Simulation summary

With LDA, we obtain for Pd2Si [P-62m] (-0.75% uniaxial strain along [11-20]) an average DOS within approximately ±0.2 eV of the Fermi level of 0.202 states/eV per atom, a strain energy E$_s$ of 0.284 meV/atom and a σ$_{uniaxial}$ (tensile > 0) of -0.853 GPa.
Calculations on rhombohedral RuPdSi$_4$ [R-3m, rhombohedral] with HSE06 yield an average DOS within approximately ±0.2 eV of the Fermi level of 0.298 states/eV per atom.
Calculations on monoclinic InAlPSb [P2$_1$/m, monoclinic] ((001)-plane biaxial strain: -2%) with HSE06 yield an average DOS within approximately ±0.2 eV of the Fermi level of 0.218 states/eV per atom and a ⟨σ$_∥$⟩ (tension positive) of -2.410 GPa.
With LDA, we obtain for Hf2NbTe6 [C2/m] an average DOS within approximately ±0.2 eV of the Fermi level of 0.534 states/eV per atom.
Calculations on IrPd2Ge4 [P-1] (+2% uniaxial strain along [001]) with r2SCAN+rVV10 yield an average DOS within approximately ±0.2 eV of the Fermi level of 0.316 states/eV per atom.
With PBEsol, we obtain for D019 MoCo3 [P63/mmc] an average DOS within approximately ±0.2 eV of the Fermi level of 0.824 states/eV per atom, a spin polarization near the Fermi level of -1.16 % and a max. atomic spin moment m$_s$ of 0.311 μB.
Calculations on orthorhombic NiOBr [Pmmn, orthorhombic] with r2SCAN yield an average DOS within approximately ±0.2 eV of the Fermi level of 0.334 states/eV per atom, a spin polarization near the Fermi level of 94.79 % and a max. atomic spin moment m$_s$ of 1.006 μB.
Calculations on rhombohedral Co$_4$PtRh$_3$ [R3m, rhombohedral] (at p = 5 GPa) with r2SCAN yield an average DOS within approximately ±0.2 eV of the Fermi level of 1.091 states/eV per atom, a spin polarization near the Fermi level of -38.38 % and a max. atomic spin moment m$_s$ of 2.099 μB.
With rSCAN, we obtain for TaPd6Bi [P4/mmm] an average DOS within approximately ±0.2 eV of the Fermi level of 0.621 states/eV per atom.
Calculations on trigonal Ag$_2$TcF$_6$ [P-3m1, trigonal] with revTPSS (remark: doubtful: the average over energy may be far from the value at the Fermi level itself, and can even change the other way) yield an average DOS within approximately ±0.2 eV of the Fermi level of 1.617 states/eV per atom.
With LDA+SOC, we obtain for hexagonal LuPo [P6$_3$/mmc, hexagonal] an average DOS within approximately ±0.2 eV of the Fermi level of 0.731 states/eV per atom.
Calculations on tetragonal Pd$_4$Ge [P4/nbm, tetragonal] with r2SCAN+SOC (remark: doubtful) yield an average DOS within approximately ±0.2 eV of the Fermi level of 0.438 states/eV per atom.
Calculations on trigonal Ta$_2$HfSiC$_4$ [P3m1, trigonal] with TM yield an average DOS within approximately ±0.2 eV of the Fermi level of 0.288 states/eV per atom.
Calculations on CsCl-type CoSi [Pm-3m] (-1.5% biaxial strain in the (001) plane) with LDA yield an average DOS within approximately ±0.2 eV of the Fermi level of 0.888 states/eV per atom, an average Fermi velocity of 2.754 10⁵ m/s, a spin polarization near the Fermi level of -36.34 % and a max. atomic spin moment m$_s$ of 0.329 μB.
With vdW-DF, we obtain for Co5Ag3 [P3m1] (no spin) an average DOS within approximately ±0.2 eV of the Fermi level of 2.193 states/eV per atom.
Calculations on trigonal HfSnPtSe$_6$ [P3m1, trigonal] (at the lattice parameters of HfSnPtS$_6$) with r2SCAN+D3(BJ) yield an average DOS within approximately ±0.2 eV of the Fermi level of 0.076 states/eV per atom.